Computed values

Al1 Ni1 (space group Pm-3m), Si_Al–O_Ni pair with O off-center, CsCl prototype, 108 sites in the supercell, d = 2.63 Å, site distance 2.48 Å, common host neighbours: 1, 3 Al + 1 Ni around O by r²SCAN → nearest O–Al separation 1.80 Å, displacement of O from the ideal lattice site 1.18 Å